According to transition-state theory on ωB97M-V//r²SCAN+rVV10, tris(dimethylamino)silane adsorbed on a full inhibitor layer of (dimethylamino)trimethylsilane (bound by SiMe3(NMe2) + H* → SiC3H9* + C2H7N; 2.8 per nm²) on non-crystalline SiO2 with 4.1 surface OH groups per square nanometer (1.45 nm² periodic slab, gas held at 10 Pa) (remark: not checked against measurements; one patch of a glass that a learned potential made; the slab has a lower form; with estimated vibrations) has a log10 of the equilibrium site occupancy (fraction of sites) by the intact molecule at 250 °C, neglecting reactions of -8.2.

According to transition-state theory on optB88-vdW//r²SCAN+rVV10, pinacolborane adsorbed on amorphous Si3N4 with 4.3 NH2 and 4.3 NH per nm² (1.16 nm² cell, gas at 10 Pa) (remark: not checked against measurements; one patch of a glass that a learned potential made; the slab has a lower form) has a log10 of the equilibrium site occupancy (fraction of sites) by the intact molecule at 250 °C, neglecting reactions of -5.4.